First-principles data

clean Ta(110), surface Ta atom (bonded to 10 Ta, and to Cl of the adsorbate; level with the adsorbate-free surface's top heavy atom; one of 7 alike) beside reacted MoCl5 (split into Mo (on Ta) and 5 × Cl (on Ta)), surface coverage 0.81 nm⁻² by r²SCAN ΔSCF on r²SCAN+rVV10 geometries (remark: its lab check passed, but had no case like this; other products may be lower) -> Ta 4f7/2 core-level binding energy (CLBE, Fermi-level reference, aligned to one measured peak) 21.96 eV, Ta 4f7/2 chemical shift referenced to the substrate's own Ta 4f7/2 line 0.39 eV, initial-state component of the Ta 4f7/2 binding energy shift with respect to the substrate line 0.50 eV, final-state term of ΔE<sub>B</sub>(Ta 4f7/2) relative to the substrate peak -0.11 eV
bare cubic TaN(100), distorted, surface Ta atom (bonded to 5 N, and to N of the adsorbate; level with the adsorbate-free surface's top heavy atom) beside adsorbed atomic N, coverage 0.65 per nm² by PBEsol ΔSCF on r²SCAN+rVV10 geometries (remark: its lab check passed, but had no case like this; the thin slab distorts; the surface is metastable, as it has a lower form; the slab is probably too thin, so it may be 0.4 eV off; its calibration, in a metal, may not carry over; a bond of the surface opens) -> Ta 4f7/2 core-level binding energy (CLBE, Fermi-level reference, aligned to one measured peak) 22.82 eV